DFT results

Q: What does r2SCAN give for La4O4S3 [Amm2, #38] (T = 600 K)?
A: The median mean free path (MFP) of heat-conducting phonons is 17 nm, the v_median of heat-carrying phonons is 2.5 km s⁻¹ and the median τ of heat-carrying phonons is 6.8 ps.

Q: What does r2SCAN give for Cr4MnS8Zn [F-43m, #216] (T = 600 K)?
A: The median mean free path (MFP) of heat-conducting phonons is 80 nm, the v_median of heat-carrying phonons is 3.2 km s⁻¹ and the median τ of heat-carrying phonons is 16 ps.

Task: estimate the r2SCAN result for double perovskite GdO6RuSr2 (T = 600 K).
Answer: median mean free path (MFP) of heat-conducting phonons 11 nm, v_median of heat-carrying phonons 2.8 km s⁻¹ and median τ of heat-carrying phonons 3.7 ps

Task: estimate the r2SCAN result for Mg2SnS4 [Pnma] (at 600 K).
Answer: median mean free path (MFP) of heat-conducting phonons 15 nm, v_median of heat-carrying phonons 2.7 km s⁻¹ and median τ of heat-carrying phonons 5.4 ps

Q: What does r²SCAN+U give for AgCoRhF6 [P312] (at 300 K)?
A: The median mean free path (MFP) of heat-conducting phonons is 8.4 nm, the v_median of heat-carrying phonons is 1.7 km s⁻¹ and the median τ of heat-carrying phonons is 4.5 ps.

Q: What does r²SCAN+rVV10 give for CdCsSmTe3 [Cmcm, #63] (T = 300 K)?
A: The median mean free path (MFP) of heat-conducting phonons is 15 nm, the v_median of heat-carrying phonons is 1.3 km s⁻¹ and the median τ of heat-carrying phonons is 12 ps.

Task: estimate the r2SCAN result for N6ScY5 [C2/m, #12] (T = 300 K).
Answer: median mean free path (MFP) of heat-conducting phonons 34 nm, v_median of heat-carrying phonons 4.0 km s⁻¹ and median τ of heat-carrying phonons 6.9 ps

Q: What does r2SCAN give for B6Co23 [Fm-3m, #225] (T = 300 K)?
A: The median mean free path (MFP) of heat-conducting phonons is 30 nm, the v_median of heat-carrying phonons is 3.0 km s⁻¹ and the median τ of heat-carrying phonons is 11 ps.